We ran hybrid DFT (HSE06) on CsAsF6 (R-3m, #166) and found that its calculated minimum direct band gap is 8.21 eV.
When PbSnSeS (Pmn2_1, #31) is calculated with hybrid DFT (HSE06), the calculated minimum direct band gap is 1.45 eV.
We ran HSEsol on K2CuAuCl6 (P-1, #2) and found that its calculated minimum direct band gap is 1.42 eV, its calculated electronic band gap E_g with SOC included is 1.43 eV, its mass per unit volume is 3.46 g/cm^3 and its energy relative to competing phases is 31 meV atom⁻¹.
We ran DFT (r2SCAN) on K2WAs2 (Ibam, #72) and found that its calculated minimum direct band gap is 0.32 eV.
We ran hybrid DFT (HSE06) on KNaCdTe2 (P2/m) and found that its calculated minimum direct band gap is 2.02 eV.
We ran r²SCAN+U on GaCrWO6 (Pbcn, #60) and found that its calculated minimum direct band gap is 2.23 eV.
When KAl(SO4)2 (P-3m1) is calculated with hybrid DFT (HSE06), the calculated minimum direct band gap is 7.81 eV.
We ran hybrid DFT (HSE06) on Rb3KS2 (P4_2/mcm, #132) and found that its calculated minimum direct band gap is 2.99 eV.